Within r2SCAN+rVV10, rubidium tetraphenylborate (C<sub>24</sub>H<sub>20</sub>BRb) [I-42m] is found to have a vibrational free energy (50 K) of 217 meV/atom, a vibrational free energy (100 K) of 216 meV/atom, a vibrational free energy (200 K) of 211 meV/atom, a vibrational free energy (298 K) of 204 meV/atom, a vibrational free energy (600 K) of 162 meV/atom and a vibrational free energy (1000 K) of 72 meV/atom.

Within DFT (r2SCAN), Au<sub>3</sub>P<sub>11</sub> [Cm] is found to have a vibrational free energy (50 K) of 47 meV/atom, a vibrational free energy (100 K) of 43 meV/atom, a vibrational free energy (200 K) of 27 meV/atom, a vibrational free energy (298 K) of 1 meV/atom, a vibrational free energy (600 K) of -115 meV/atom and a vibrational free energy (1000 K) of -328 meV/atom.

Within DFT (r2SCAN), anti-Ruddlesden–Popper Ca4As2O [I4/mmm] is found to have a vibrational free energy (50 K) of 35 meV/atom, a vibrational free energy (100 K) of 31 meV/atom, a vibrational free energy (200 K) of 13 meV/atom, a vibrational free energy (298 K) of -15 meV/atom, a vibrational free energy (600 K) of -143 meV/atom and a vibrational free energy (1000 K) of -373 meV/atom.

CoNiSi<sub>4</sub> [P4/mmm] was studied in DFT (r2SCAN), where its vibrational free energy (50 K) equals 56 meV/atom, its vibrational free energy (100 K) equals 55 meV/atom, its vibrational free energy (200 K) equals 47 meV/atom, its vibrational free energy (298 K) equals 31 meV/atom, its vibrational free energy (600 K) equals -56 meV/atom and its vibrational free energy (1000 K) equals -229 meV/atom.

Ba<sub>2</sub>Sr<sub>2</sub>As<sub>2</sub>O [I4/mmm] was studied in r2SCAN+rVV10, where its vibrational free energy (50 K) equals 24 meV/atom, its vibrational free energy (100 K) equals 17 meV/atom, its vibrational free energy (200 K) equals -9 meV/atom, its vibrational free energy (298 K) equals -46 meV/atom, its vibrational free energy (600 K) equals -204 meV/atom and its vibrational free energy (1000 K) equals -473 meV/atom.

Si(NH<sub>3</sub>)<sub>2</sub>F<sub>4</sub>·2NH<sub>3</sub> [Cmce] was studied in r2SCAN+rVV10, where its vibrational free energy (50 K) equals 219 meV/atom, its vibrational free energy (100 K) equals 218 meV/atom, its vibrational free energy (200 K) equals 212 meV/atom, its vibrational free energy (298 K) equals 201 meV/atom, its vibrational free energy (600 K) equals 145 meV/atom and its vibrational free energy (1000 K) equals 34 meV/atom.

Na6CaI8 [Fm-3m] was studied in r2SCAN+rVV10, where its vibrational free energy (50 K) equals 16 meV/atom, its vibrational free energy (100 K) equals 8 meV/atom, its vibrational free energy (200 K) equals -24 meV/atom, its vibrational free energy (298 K) equals -67 meV/atom, its vibrational free energy (600 K) equals -245 meV/atom and its vibrational free energy (1000 K) equals -542 meV/atom.

Within r2SCAN+rVV10, BaSrAg2As2 [P-3m1] is found to have a vibrational free energy (50 K) of 19 meV/atom, a vibrational free energy (100 K) of 12 meV/atom, a vibrational free energy (200 K) of -15 meV/atom, a vibrational free energy (298 K) of -55 meV/atom, a vibrational free energy (600 K) of -220 meV/atom and a vibrational free energy (1000 K) of -500 meV/atom.